Computed values

## W(110)/wz-Al0.67Sc0.33N(0001)/W(110) heterostructure under short-circuit conditions, 10 cation layers, cation-ordered alloy with the minority species in zigzag chains, body-centered cubic W strained into lattice match with the film, sharp-interface monodomain model
PBEsol with a finer k-mesh on r2SCAN+rVV10 geometries results
remark: the same calculation in HSE06 missed its lab check
φ_Bn at the interface where P points from the electrode into the film: 0.75 eV
electron injection barrier at the electrode to which the polarization points: 1.21 eV
p-type Schottky barrier with polarisation pointing away from the interface: 2.10 eV
hole SBH at the interface on the head side of the polarization vector: 1.64 eV

## uncovered TiN(100) substrate, one impact of a neutral 25 eV H atom, perpendicular impact, aimed 1.08 Å laterally from a surface N at the very top and 1.12 Å from a Ti atom 0.2 Å beneath the top, 0 K slab, at the instant of greatest force on the projectile
PBEsol on r2SCAN geometries results
remark: not checked against measurements; one trajectory, not a mean; leaves out the loss to the electrons, which may be larger
E_pot − E_pot(slab at rest, projectile at ∞): 19.41 eV